DFT results

compound  symmetry  case  functional  remark  result
Na4SeO5  I4  in the unit cell of Na4TeO5  DFT (PBEsol)  -  conduction-band effective mass 0.51 m_0
C6H8O4  P1  at 4 GPa  r²SCAN+D3(BJ)  doubtful  hole effective mass mh* harmonically averaged over directions 4.328 m_0
AgCu2Sn4  C2/m  in the unit cell of NiCu2Sn4  r2SCAN meta-GGA  -  bulk modulus B0 123 GPa
IrCo2  P-3m1  +2.4% biaxial (0001) strain at constant perpendicular cell length  r²SCAN+rVV10  -  magnetic moment per atom 0.00 μ_B/atom